* MgZnSe2 (Cm), neutral Se vacancy, site 2a at 0.93 0 0.32, Se-rich: r2SCAN+rVV10 formation enthalpy 4.03 eV